Computed values

tetragonal Au2PdIn [I-4m2, No. 119] was studied in GGA-PBEsol (remark: doubtful), where its mean Fermi velocity equals 8.541 10⁵ m/s.